In on Si's site with added H near the interface of HfO2/SiO2 on Si0.75Ge0.25(001) strained to Si, depth 3.0 Å in Si₀.₇₅Ge₀.₂₅ from interface 1, upper Si₀.₇₅Ge₀.₂₅(001)/SiO₂ interface / DFT-HSE06 (remark: one site in one model; shallow levels aren't counted) / stable charge state q for EF anywhere in the Si₀.₇₅Ge₀.₂₅ band gap: 0.00 e